crystal; symmetry; case; theory; surface energy per unit area [J m-2]
SnSeS(110) surface; Imma, #74; 13.3 Å film; PET-MAD-S 1.6 (machine-learned potential); 0.4